Simulation summary

Formula	Symmetry	Case	Theory	Total energy per atom referenced to zero strain [meV/atom]	Mean in-plane stress (negative in compression) [GPa]
Cs<sub>3</sub>Cu<sub>8</sub>Se<sub>6</sub>	C2/m, monoclinic	+0.5% biaxial strain in the (001) plane	PET-OMat-S (machine-learned potential)	0.263	0.363
Pb<sub>3</sub>CdS<sub>4</sub>	Pmmm, orthorhombic	-1% biaxial strain in the (001) plane	revPBE	1.695	-0.977